DFT results

According to r2SCAN + T-matrix and Boltzmann transport, the point defect Co_{Hf} in baddeleyite-type hafnium(IV) oxide (q = -2, S = 3/2, n_def = 1×10²⁰ cm⁻³, without phonon–carrier scattering, orientational average) (remark: this method missed its lab check on dopants that give free carriers; the defect's scattering is probably a little low; leaves out scattering by the defect's spin or reorientation; the host's anharmonic force constants fit less well than usual) has a lattice thermal conductivity (LTC) at T = 200 K of 16.8 W/m-K, a lattice thermal conductivity (LTC) at T = 400 K of 8.54 W/m-K and a lattice thermal conductivity (LTC) at T = 600 K of 5.91 W/m-K. According to HSE06 (partly with r2SCAN force constants) + T-matrix and Boltzmann transport, the point defect Alᵢ in 4H-carborundum (4H, q = +1, n_def = 1×10²⁰ cm⁻³, without phonon-carrier scattering, isotropic average) (remark: the same calculation in r2SCAN missed its lab check on dopants that give free carriers; the defect's scattering is probably a little low; from a small supercell, whose images affect the defect strongly) has a lattice thermal conductivity (LTC) at T = 200 K of 376 W/m-K, a lattice thermal conductivity (LTC) at T = 400 K of 153 W/m-K and a lattice thermal conductivity (LTC) at T = 600 K of 103 W/m-K. At the HSE06 (partly with r2SCAN force constants) + T-matrix and Boltzmann transport level, the point defect C_{O} in α-gallium sesquioxide (defect charge -1, spin moment 1 μB, n_def = 1×10²⁰ cm⁻³, scattering by free carriers excluded, direction-averaged) (remark: the same calculation in r2SCAN missed its lab check on dopants that give free carriers; the defect's scattering is probably a little low; leaves out scattering by the defect's spin or reorientation; the change in the bonds probably reaches beyond the atoms calculated) shows a lattice thermal conductivity (LTC) at T = 200 K of 22.8 W/m-K, a lattice thermal conductivity (LTC) at T = 400 K of 10.2 W/m-K and a lattice thermal conductivity (LTC) at T = 600 K of 6.74 W/m-K. According to r2SCAN + T-matrix and Boltzmann transport, the point defect B_{Se} in ZnSe (zinc monoselenide) (q = -1, S = 2/2, without phonon–carrier scattering, n_def = 1×10²⁰ cm⁻³) (remark: this method missed its lab check on dopants that give free carriers; the defect's scattering is probably a little low; leaves out scattering by the defect's spin or reorientation) has a lattice thermal conductivity (LTC) at T = 200 K of 20.6 W/m-K, a lattice thermal conductivity (LTC) at T = 400 K of 10.7 W/m-K and a lattice thermal conductivity (LTC) at T = 600 K of 6.97 W/m-K. According to PBEsol (partly with r2SCAN force constants) + T-matrix and Boltzmann transport, the point defect Ge_{Te} in ZnTe (zinc telluride) (q = -2, defect density 1×10²⁰ cm⁻³, without phonon-carrier scattering) (remark: the same calculation in r2SCAN missed its lab check on dopants that give free carriers; the defect's scattering is probably a little low; the change in the bonds probably reaches beyond the atoms calculated) has a lattice thermal conductivity (LTC) at T = 200 K of 24.9 W/m-K, a lattice thermal conductivity (LTC) at T = 400 K of 12.3 W/m-K and a lattice thermal conductivity (LTC) at T = 600 K of 7.60 W/m-K. According to r2SCAN + T-matrix and Boltzmann transport, Cr on C's site in C (Fd-3m) (charge -1, 1 unpaired electron, no free-carrier scattering, 1e20 defects/cm³) (remark: this method missed its lab check on dopants that give free carriers; leaves out scattering by the defect's spin or reorientation; rough, as its electronic state depends on the k-points) has a lattice thermal conductivity (LTC) at T = 200 K of 997 W/m-K, a lattice thermal conductivity (LTC) at T = 400 K of 491 W/m-K and a lattice thermal conductivity (LTC) at T = 600 K of 420 W/m-K. At the HSE06 (partly with r2SCAN force constants) + T-matrix and Boltzmann transport level, the point defect Pb_{Ga} in ZnInGaO₄ (IGZO) (R3m) (orientationally averaged, ordered configuration, 1×10²⁰ cm⁻³ defects in the +1 charge state, without scattering by free carriers) (remark: the same calculation in r2SCAN missed its lab check on dopants that give free carriers; the defect's scattering is probably a little low; the real, disordered material conducts heat much less well) shows a lattice thermal conductivity (LTC) at T = 200 K of 29.4 W/m-K, a lattice thermal conductivity (LTC) at T = 400 K of 13.9 W/m-K and a lattice thermal conductivity (LTC) at T = 600 K of 9.25 W/m-K. According to HSE06 (partly with r2SCAN force constants) + T-matrix and Boltzmann transport, the point defect Bᵢ in InAs (indium monoarsenide) (q = +1, defect density 1×10²⁰ cm⁻³, without phonon-carrier scattering) (remark: the same calculation in r2SCAN missed its lab check on dopants that give free carriers; the defect's scattering is probably a little low; from a small supercell, whose images affect the defect strongly) has a lattice thermal conductivity (LTC) at T = 200 K of 16.2 W/m-K, a lattice thermal conductivity (LTC) at T = 400 K of 9.33 W/m-K and a lattice thermal conductivity (LTC) at T = 600 K of 6.59 W/m-K. According to HSE06 (partly with r2SCAN force constants) + T-matrix and Boltzmann transport, the point defect Cr_{Zn} in ZnO (zinc monoxide) (q = +1, S = 3/2, n_def = 1×10²⁰ cm⁻³, without phonon–carrier scattering, orientational average) (remark: the same calculation in r2SCAN missed its lab check on dopants that give free carriers; the defect's scattering is probably a little low; leaves out scattering by the defect's spin or reorientation) has a lattice thermal conductivity (LTC) at T = 200 K of 55.7 W/m-K, a lattice thermal conductivity (LTC) at T = 400 K of 28.2 W/m-K and a lattice thermal conductivity (LTC) at T = 600 K of 18.3 W/m-K. According to r2SCAN + T-matrix and Boltzmann transport, the point defect Ir_{Ge} in Ge (germanium) (q = -1, defect density 1×10²⁰ cm⁻³, without phonon-carrier scattering) (remark: this method missed its lab check on dopants that give free carriers; rough, as its electronic state depends on the k-points) has a lattice thermal conductivity (LTC) at T = 200 K of 24.9 W/m-K, a lattice thermal conductivity (LTC) at T = 400 K of 16.9 W/m-K and a lattice thermal conductivity (LTC) at T = 600 K of 12.9 W/m-K. At the HSE06 (partly with r2SCAN force constants) + T-matrix and Boltzmann transport level, the point defect Au_{Ge} in zinc-blende GeSi (ordered model, q = +1, n_def = 1×10²⁰ cm⁻³, without phonon-carrier scattering) (remark: the same calculation in r2SCAN missed its lab check on dopants that give free carriers; rough, as its electronic state depends on the k-points; the real, disordered material conducts heat much less well; rough, as an atom is too loosely held to be harmonic; the force constants are rough) shows a lattice thermal conductivity (LTC) at T = 200 K of 18.1 W/m-K, a lattice thermal conductivity (LTC) at T = 400 K of 15.7 W/m-K and a lattice thermal conductivity (LTC) at T = 600 K of 13.8 W/m-K. At the HSE06 (partly with r2SCAN force constants) + T-matrix and Boltzmann transport level, the point defect Coᵢ in cubic boron monoarsenide (F4̄3m) (q = +1, S = 2/2, without phonon–carrier scattering, n_def = 1×10²⁰ cm⁻³) (remark: the same calculation in r2SCAN missed its lab check on dopants that give free carriers; leaves out scattering by the defect's spin or reorientation; from a small supercell, whose images affect the defect strongly) shows a lattice thermal conductivity (LTC) at T = 200 K of 226 W/m-K, a lattice thermal conductivity (LTC) at T = 400 K of 129 W/m-K and a lattice thermal conductivity (LTC) at T = 600 K of 101 W/m-K. At the r2SCAN + T-matrix and Boltzmann transport level, the point defect Li_{Ga} in GaN (gallium mononitride) (neutral defect with 2 unpaired electrons, concentration 1 × 10²⁰ cm⁻³, directionally averaged) (remark: this method missed its lab check; leaves out scattering by the defect's spin or reorientation; the change in the bonds probably reaches beyond the atoms calculated; sensitive to a small gap between the defect's levels) shows a lattice thermal conductivity (LTC) at T = 200 K of 125 W/m-K, a lattice thermal conductivity (LTC) at T = 400 K of 72.8 W/m-K and a lattice thermal conductivity (LTC) at T = 600 K of 54.1 W/m-K.